Calculated properties

Formula, Functional, Remark, Thermodynamic threshold energy at 0 K [eV]
gas-phase dissociative ionization e⁻ + Si(OMe)3(O2CH) → Si(OMe)3 + O2CH⁺ (rearranged) + 2 e⁻, r2SCAN-D4//ωB97X-D3(BJ), not checked against measurements, 12.84